{"formula": "monoclinic HfO2(010) between TiN(001) electrodes with 7.5 more O per nm²", "case": "Hf atom (bonded to 7 O at 2.01 to 2.30 Å; 3.1 Å from the defect's centre; 3.1 Å into the monoclinic HfO2(010) from the electrode's outer plane) at interstitial H (2.1 Å into the monoclinic HfO2(010) from the electrode's outer plane) in a stack", "xc": "r2SCAN ΔSCF", "remark": "atoms' shifts narrowly missed their lab check; one small model of the interface; the oxide's binding energies are probably too high", "E_B^F(Hf 4f, solid) − E_B^V(Hf 4f, HfF4 gas) [eV]": -8.73}
{"formula": "o-phase Hf0.5Zr0.5O2 MIM stack (TiN(111) electrodes, O excess of 5.6 atoms nm⁻²)", "case": "Hf atom (bonded to 6 O at 2.00 to 2.28 Å; 2.1 Å from the defect's centre; 2.8 Å into the orthorhombic Hf0.5Zr0.5O2 from the electrode's outer plane that the polarization points towards) at an O vacancy (3.9 Å into the orthorhombic Hf0.5Zr0.5O2 from the electrode's outer plane that the polarization points towards) in a stack", "xc": "LAK ΔSCF on r2SCAN geometries", "remark": "atoms' shifts narrowly missed their lab check; one small model of the interface; the oxide has a head-to-head domain wall; a final state screened by an electron from the metal, up to 1 eV under the poorly screened one; the oxide's binding energies are probably too high", "E_B^F(Hf 4f, solid) − E_B^V(Hf 4f, HfF4 gas) [eV]": -8.63}
{"formula": "monoclinic HfO2(001) between Ti3AlC(001) electrodes", "case": "Hf atom (bonded to 4 O at 1.96 to 2.47 Å, 1 Cl at 2.95 Å, 1 Al at 2.99 Å and 1 Ti at 3.24 Å; bonded to the added Cl; 2.6 Å into the monoclinic HfO2(001) from the electrode's outer plane) at Cl on O's site (2.2 Å into the monoclinic HfO2(001) from the electrode's outer plane) in a stack", "xc": "LAK ΔSCF on r2SCAN geometries", "remark": "atoms' shifts narrowly missed their lab check; one small model of the interface; the stack's own moments are left out; a final state screened by an electron from the metal, up to 1 eV under the poorly screened one; the oxide's binding energies are probably too high", "E_B^F(Hf 4f, solid) − E_B^V(Hf 4f, HfF4 gas) [eV]": -8.86}